Computed values

hybrid DFT (HSE06) run on rutile O2Sn in No. 136, Bi substituting for Sn, charge 0, spin 1/2, about D2h symmetry, nucleus: Sn with 6 O at 2.06 to 2.07 Å, 5.73 Å from the atom with the most spin, mean of 8 alike (remark: the isotropic part lacks core polarization) finished: principal ¹¹⁹Sn hyperfine value (smallest in size) = -40.1 MHz, principal ¹¹⁹Sn hyperfine value (middle in size) = -40.2 MHz, principal ¹¹⁹Sn hyperfine value (largest in size) = -41.1 MHz